DFT results

Calculations on oxygen adsorbed on Rh(111) strained by -2% with the mean of r2SCAN and BEEF-vdW yield a ΔE$_{ads}$(O, θ = 1/4 ML) of -1.89 eV, a differential adsorption energy of oxygen on going from 1/4 to 1/2 monolayer of -1.45 eV, a differential E$_{ad}$ of O (θ from 1/2 to 1 ML) of -0.28 eV, a ΔΦ at 1/4 ML of 0.71 eV, a frequency of the oxygen vibration normal to the surface at 1/4 ML coverage of 498 1/cm and an energy to exchange the top two layers with adsorbed oxygen of 0.00 eV atom⁻¹.
Calculations on an oxygen adlayer on Al(111) with HSE06 (free layers: 2, k points: 12, layers: 4) yield a ΔE$_{ads}$(O, θ = 1/4 ML) of -4.41 eV and a ΔΦ at 1/4 ML of -0.10 eV.